DFT results

revPBE gives monoclinic RbCoPBr in Cc an average volume per atom of 31.9 A^3/atom.